formula & space group & system & functional & remark & work function [eV] \\
\hline
PdTe5(100) slab & P2/m & 10.2 Å thick film & DFT-PBEsol & - & 4.65 \\
MnSbTe & - & 2D form & DFT-HSE06 & doubtful & 4.45 \\
In5Ge & - & (010)-cut slab, with a thickness of about 8 Å & DFT-r2SCAN & - & 3.88 \\
CaLaCuGa(110) slab & F-43m & 12.8 Å thick film & DFT-PBEsol & - & 3.11 \\